Simulation summary

| Formula | Case | Theory | Remark | ΔBE(W 4f7/2) vs. gas-phase WF6 (reference W bonded to 6 F) [eV] | Initial-state part of BE(W 4f7/2) − BE(4f7/2 of W bonded to 6 F in WF6 gas) [eV] | Screening contribution to the W 4f7/2 binding energy shift with respect to W bound to 6 F atoms in gaseous WF6 [eV] |
|---|---|---|---|---|---|---|
| (101) surface of α-cristobalite SiO2 with a single-silanol density of 4.9 nm⁻² | W atom (in C2H5Cl3W; bonded to C and 3 Cl, and to O of the surface) of the adsorbed product of the step O-WCl4* + BEt3 → O-WEtCl3* + BEt2Cl (earlier: WCl5 binds at O-H and loses Cl as HCl), coverage 0.61 × 10¹⁴ cm⁻² | r2SCAN ΔSCF on r2SCAN+rVV10 geometries | not checked against measurements; the product may have lower forms; about the mean of a spin-split line; less sure for a transition metal in a compound | -5.14 | -3.26 | -1.88 |